{"compound": "a-HfO₂ (6.7 OH/nm²)", "system": "reaction O-[C3H9Si]* + InCp → O-In* + [C3H9Si]C5H5 (InCp = (cyclopentadienyl)indium) at a full inhibitor layer of (dimethylamino)trimethylsilane (bound by SiMe3(NMe2) + H* → SiC3H9* + C2H7N; 2.5 per nm²), 1.19 nm² cell", "method": "r2SCAN+rVV10", "remark": "not checked against measurements; a higher saddle may lie on the way; from a constrained structure, not a true saddle; one patch of a glass that a learned potential made", "energy of the transition state with respect to the separated reactants [eV]": 2.05, "activation barrier from the adsorbed state [eV]": 2.73}
{"compound": "bare W(110) slab", "system": "reaction [C6H6N]* + MoF6 → F* + [C6H6N]MoF5* at a full inhibitor layer of aniline (bound by aniline → C6H6N* + ½ H2; 2.7 per nm²), 1.48 nm² cell", "method": "r2SCAN+rVV10", "remark": "not checked against measurements; an unconfirmed saddle", "energy of the transition state with respect to the separated reactants [eV]": -1.43, "activation barrier from the adsorbed state [eV]": 1.11}